Simulation summary

Crystal; Space group; Method; ΔEf [eV per atom]
RbGd2GaS5; I4/mcm, tetragonal; r²SCAN+rVV10; -1.79
La3SnS3; C2, monoclinic; r²SCAN+rVV10; -2.05
FeHfCl6; P-31c, trigonal; r²SCAN+U+rVV10; -1.77
RbCoO2; Cmce, orthorhombic; DFT-r2SCAN; -1.44
SrCaP2Se6; P2_1, monoclinic; HSEsol; -1.07
LaB2N3; Cm, monoclinic; DFT-r2SCAN; -1.44
orthorhombic LiMgN; -; r²SCANh; -0.78
NaPbSb; P6_3mc, hexagonal; DFT-r2SCAN; -0.33
NiThS; P4/nmm, tetragonal; DFT-r2SCAN; -1.20
NaAlCrF6; Pc, monoclinic; r²SCAN+U; -3.29
CoTi2O4; C2/m; r²SCAN+U; -2.64
Tl2Cu2O3; C2/m, monoclinic; r²SCAN+rVV10; -0.72
Ag2SrSiS4; I-42m, tetragonal; r²SCAN+rVV10; -1.02
LiTaWO6; Ima2, orthorhombic; DFT-r2SCAN; -2.59
Li3TlI4; I-42m; DFT-PBE; -1.06
Sr2BC2N2(CN); P2_1/m, monoclinic; DFT-r2SCAN; -0.41